Computed values

Q: What does HSE06 hybrid DFT give for FeIr2Pd [R3m]?
A: The calculated band gap is 0.00 eV.

Task: estimate the r²SCAN+SOC result for the (11-20) face of Ti4Ru [R-3m] (8.8 Å slab).
Answer: calculated band gap 0.00 eV